Computed values

ωB97X-D3(BJ) gives an intermediate in the gas-phase ligand-exchange reaction NbI5 + BH3 → NbHI4 + BH2I (singlet, with both the old and the new bonds) a r_B–I (bond formed during the reaction) of 2.28 Å and a Mayer bond order of the B–I bond formed in the reaction of 0.71.
r2SCAN+rVV10 gives atomic Cl adsorbed on α-quartz SiO2(0001) with 9.7 F per nm² (coverage 0.70 per nm²) a deformation energy of the surface of 0.01 eV, an interaction energy between the distorted adsorbate and distorted surface of -0.20 eV, a nonlocal dispersion contribution to the adsorption energy of -0.09 eV and a zero-point energy change upon adsorption (ΔZPE) of 0.01 eV.
B3LYP-D4/C-PCM with no outer waters predicts that aqueous-phase [Cu(CHO2)(H2O)2] (distorted T-shaped, singlet, ligand bound by 1 carboxyl O; ligand, in any protonation state: formate) has an O-H bond distance (most positive H) of 0.971 Å, a zero-point energy correction of 188.2 kJ/mol and a coordination number of copper of 3.
DFT (r2SCAN) gives Ar at an interstitial site in Si (in the lowest form on its migration path) (remark: a rival form or path lies close; this method missed its lab check) an elastic dipole P at charge 0, with Pij = P δij (positive for expansion of the host) of 15.1 eV.
r2SCAN+rVV10 gives thiophene adsorbed on bare Ru(0001) (coverage 0.99 per nm², intact) (remark: at best metastable, as a reacted form is lower in r2SCAN+rVV10) a net QTAIM charge of the adsorbate of -0.35 e and a Δφ upon adsorption of -0.92 eV.
DFT (r2SCAN) gives an Al-on-Hf substitution in monoclinic HfO2 (P21/c, no. 14) (charge -1) an average Bader charge of 3 O atoms 1.9 Å from the defect center of -1.39 e, an average Bader charge of 3 O atoms 2.1 Å from the defect center of -1.42 e, an O Bader charge (one atom, 2.8 Å from the defect center) of -1.31 e, a Hf Bader charge (one atom, 3.1 Å from the defect center) of 2.64 e, a Hf Bader charge (one atom, 3.3 Å from the defect center) of 2.64 e and an average Bader charge of 2 Hf atoms 3.4 Å from the defect center of 2.65 e.
ωB97M-V//ωB97X-D3(BJ) gives the unimolecular gas-phase decomposition of SnCl4(OH2) to SnCl4 + H2O (remark: not checked against measurements) a bond dissociation energy D_0 of 0.28 eV.
DFT (r2SCAN) predicts that Mo1 Si2 (I4/mmm, no. 139) (C11b structure, in shear on (010) along [100], other stresses relaxed) (remark: past the first instability in r2SCAN) has a normal strain εn across the shear plane at γ = 17.5% of 2.8 %, a normal strain εn across the shear plane at γ = 21% of 3.9 %, a normal strain εn across the shear plane at γ = 24.5% of 5.2 %, a normal strain εn across the shear plane at γ = 28% of 6.7 %, a normal strain εn across the shear plane at γ = 31.5% of 8.4 % and a normal strain εn across the shear plane at γ = 35% of 11.6 %.
hybrid DFT (HSE06) gives Cu1 Sn1 Zr1 (Pnma, no. 62) (r2SCAN structure, axes b < a < c) a product of bulk resistivity and electron mean free path for current along a, with constant mean free path of 15.0 ×10⁻¹⁶ Ω m², a (ρ₀λ)_b, constant mean free path of 28.4 ×10⁻¹⁶ Ω m², a ρ₀λ product along c (constant mean free path approximation) of 30.4 ×10⁻¹⁶ Ω m² and a ρ0λ from the directionally averaged conductivity in the constant-mean-free-path approximation of 22.3 ×10⁻¹⁶ Ω m².
ωB97M-V//ωB97X-D3(BJ) gives the gas-phase ion-pair formation e⁻ + GaMe(nBu) → GaMe⁺ + nBu⁻ + e⁻ (remark: not checked against measurements) a thermochemical onset at 0 K of 9.04 eV.
r2SCAN+rVV10//rev-vdW-DF2 predicts that the surface reaction SiH_ads → H_ads + Si_ads on the mixed Co–Si termination of CoSi(100) (remark: the same calculation in rev-vdW-DF2 missed its lab check; the slab's lower magnetic state isn't used; the top lies below the separated reactants or products) has an intrinsic activation energy of the surface step, from the adsorbed reactant of -0.01 eV.
ωB97M-V//ωB97X-D3(BJ) predicts that the gas-phase dissociative ionization e⁻ + ZrCl2(NMe2) → ZrCl2 + NMe2⁺ + 2 e⁻ (remark: not checked against measurements; a ground state's spin is unsure; the ion is taken intact, though it has a lower isomer) has a thermochemical onset at 0 K of 12.91 eV.
HSE06 on r2SCAN geometries gives an O atom (bonded to 1 In, 1 Ga and 1 Zn; 3.16 Å from the defect) at an O vacancy holding one H (charge +1; as H on metal; the missing O was bonded to 1 In and 2 Ga; nearest metals In at 2.0 Å, Ga at 2.7 Å, Ga at 2.9 Å, Zn at 3.2 Å and Zn at 3.3 Å) in amorphous InGaZnO4 with a low mass density of 4.75 g cm⁻³ (remark: such values missed their lab check; a learned potential made the glass; includes a lasting rearrangement of the glass) a NQCC C_Q for ¹⁷O of 4.65 MHz.
scalar-relativistic r2SCAN gives an isolated pair of neutral Cu and Se atoms (lowest electronic state found, head-on collision, by centre-of-mass energy) (remark: not checked against measurements) a classical turning point at 1 eV of 1.646 Å, a classical turning point at 3 eV of 1.575 Å, a classical turning point at 10 eV of 1.428 Å, a classical turning point at 30 eV of 1.234 Å, a classical turning point at 100 eV of 0.996 Å and a classical turning point at 300 eV of 0.794 Å.
RPBE//PBE0-D3(BJ) predicts that the gas-phase reaction AlH2(CH3) → AlH(CH3) + H (remark: not checked against measurements) has an enthalpy change for the reaction at 298 K of 324.7 kJ/mol.
PBE0-D4//rev-vdW-DF2 gives solid Os(tfac)2(CO)2 (molecular crystal, space group P-1, 2 formula units per primitive cell, hypothetical packing copied from the Ru analogue, an ordered model of a disordered crystal) (remark: the same calculation in rev-vdW-DF2 missed its lab check on differences between like compounds) an E_sub (no ZPE or thermal corrections) of 99.5 kJ/mol, a sublimation enthalpy at 298 K from the static energy with a −2RT correction of 94.5 kJ/mol and a DFT-D4 dispersion term in the electronic sublimation energy of 106.8 kJ/mol.
PBE0-D3(BJ)/SMD//B3LYP-D4 with no outer waters gives the aqueous conversion of [Zn(C6H5O7)(OH)(H2O)]²⁻ (distorted trigonal bipyramidal, singlet, ligand bound by 1 alcohol OH and 2 carboxyl O, protonated at coordinated alcohol O) to [Zn(C6H5O7)(OH)]²⁻ (tetrahedral, singlet, ligand bound by 1 alcohol OH and 2 carboxyl O, protonated at coordinated alcohol O) (balanced by liquid water; ligand, in any protonation state: citrate) (remark: not checked against measurements) a standard Gibbs energy change at 25 °C of -6.0 kJ/mol.
optB88-vdW//rev-vdW-DF2 gives the reaction CH3NH* → CH3N* + H* on Al-terminated γ-TiAl(110) (remark: not checked against measurements) a reaction energy E_rxn, non-interacting separate adsorbates of -0.58 eV.
ωB97X-D3(BJ) gives gaseous MeNO2⁺ (doublet, cation of: nitromethane) a d(C-H) of 1.093 Å, a distance between C and N of 1.490 Å, a shortest N–O bond length of 1.165 Å and a longest N–O bond distance of 1.302 Å.
LAK ΔSCF on r2SCAN geometries predicts that the nearest metal to an H on metal at an O vacancy holding one H (charge +1) in amorphous 2:1:1 indium-gallium-zinc oxide (remark: not checked against measurements; a learned potential made the glass; without the cell's charged background, about 0.2 eV higher per unit of positive charge) has a ΔEB(Ga 2p) relative to the Ga average in the defect-free film (mean of 7 sites where the atom is Ga) of 0.29 eV, a Ga 2p BE shift vs. the defect-free film's Ga mean (lowest of 7 Ga sites) of -0.11 eV and a shift in Ga 2p core-electron binding energy (ΔCEBE) from the Ga average of the film without defects, maximum of 7 gallium sites of 0.59 eV.
hybrid DFT (HSE06) predicts that H at an interstitial site in Ca1 F2 (Fm-3m, no. 225) (in its lowest form at each charge) (remark: not checked against measurements) has an ε(1−/1+) − Ev of 6.03 eV, a pressure dependence of the (+1/-1) level above EV, d(ET − EV)/dP of 5 meV/GPa and a pressure coefficient of EC − ε(+1/-1) of 71 meV/GPa.
r2SCAN+rVV10//rev-vdW-DF2 predicts that a (110) slab of Ni2 Si1 (Pnma, no. 62) (outer planes as cut: Ni/Si/Si/Ni at depths of 0.0/0.1/0.4/0.5 Å, axes: 5.0 × 3.7 × 7.0 Å) (remark: not checked against measurements) has a surface energy (at mid-range chemical potentials) of 2.56 J/m².
DFT (r2SCAN) predicts that an extra Bi atom in amorphous Si3N4 (charge +2, mean over cells' lowest sites) (remark: this method missed its lab check; a learned potential made the glass; the guest binds to a flaw of the glass in some cells) has a first-neighbour distance of the Bi atom of 2.27 Å.
rev-vdW-DF2 gives the band of the O-H stretch of hydrogen-bonded OH bonded to Ga (2 modes per cell) on hydroxylated β-Ga2O3(010), with 5.8 terminal OH and 5.8 bridging OH per nm² (1.4 nm² cell) (remark: not checked against measurements) an IR intensity per cell from the dynamic dipole normal to the surface of 22 km/mol.